## Cs2LiMnS4 (No. 70)
r²SCAN+rVV10 results
⟨q_Bader⟩(Cs): 0.83 e
⟨q_Bader⟩(Li): 0.87 e
⟨q_Bader⟩(Mn): 1.18 e
⟨q_Bader⟩(S): -0.93 e